DFT results

Q: What does HSE12 give for the (100) SrPdCuGe2 surface (No. 119) (8.6 Å film)?
A: The DOS near EF (about ±0.2 eV) is 0.450 states/eV per atom.

Task: estimate the r2SCAN result for the (001) LiCrGe2O6 surface (No. 15) (10.2 Å film).
Answer: surface energy σ 1.33 J m-2

Task: estimate the r²SCAN+rVV10 result for a neutral O interstitial defect in Ag12CuIn3 (No. 123) (32-atom cell, from the pure elements) (remark: doubtful: it includes the strain energy of another functional's geometry).
Answer: E_f -0.71 eV

Q: What does HISS give for Co4Pd2PtMn2 (No. 12) (remark: doubtful: it includes the strain energy of another functional's geometry)?
A: The ΔH_mix relative to Co4Pd3Mn2 (C2/m) and Co4Pt3Mn2 (C2/m) is -1.960 meV per atom.